Computed values

crystal & symmetry & case & method & IP [eV] \\
\hline
(001)-oriented C12H6Br2Cu2FeN8 surface & No. 15 & H-terminated, with H beneath, from the bulk band edges & r²SCAN+rVV10 & 4.56 \\
(11-20)-oriented MgSnF6 surface & No. 148 & terminated by half a plane of F, with half a plane of F and F beneath, from the bulk band edges & r²SCAN & 11.49 \\
(103)-oriented Sr2Fe2OSe2F2 surface & No. 139 & FeO-terminated, with Se beneath, from the bulk band edges & r²SCAN & 4.25 \\
(001)-oriented Ba2MnTaO6 surface & No. 139 & O-terminated, with 2 Ba beneath, from the bulk band edges & HSE & 3.92 \\
(100)-oriented Ba4HfAs4 surface & No. 137 & terminated by Ba (out of BaAs), with As (out of BaAs) and Ba2HfAs2 beneath, from the bulk band edges & r²SCAN+rVV10 & 2.95 \\
(100)-oriented MnSn4Te5 surface & No. 79 & SnTe-terminated, with MnTe beneath, from the bulk band edges & r²SCAN+rVV10 & 4.28 \\
Ca4PtO6 & R-3c & (01-12) surface, ending in half a plane of O over half a plane of PtO and Ca, from the bulk band edges & r²SCAN & 5.39 \\
(100)-oriented cubic BAs surface & No. 216 & terminated by half a plane of As, with B beneath, from the bulk band edges & HSE & 5.31 \\
In2MoO6 & P42/mnm & (110) surface, ending in O over 2 O, from the bulk band edges & HSE & 8.27 \\
(110)-oriented MgIn2F4 surface & No. 15 & In-terminated, with F beneath, from the bulk band edges & HSE & 4.20 \\
(110)-oriented PdP2 surface & No. 15 & terminated by half a plane of Pd, with P beneath, from the bulk band edges & HSE & 5.19 \\
LaBiAl2O6 & Imm2 & (130) surface, ending in half a plane of LaO over O, from the bulk band edges & HSE & 6.38 \\
(10-11)-oriented MgRh2SnO6 surface & No. 146 & terminated by half a plane of O, with Mg, O and O beneath, from the bulk band edges & r²SCAN & 4.86 \\
(211)-oriented La3Bi5O12 surface & No. 217 & terminated by 2 La, with Bi2O4 beneath, from the bulk band edges & HSE & 5.88 \\
(010)-oriented C10H8N14Zn surface & No. 2 & terminated by N (out of 3 N), with N (out of HN2), half a plane of H, HN (out of HN2), 2 N (out of 3 N) and H beneath, from the bulk band edges & HSE & 6.15 \\
(1-10)-oriented InAsO4·H2O surface & No. 2 & terminated by H (out of H2O), with OH (out of H2O) and O beneath, from the bulk band edges & HSE & 8.75 \\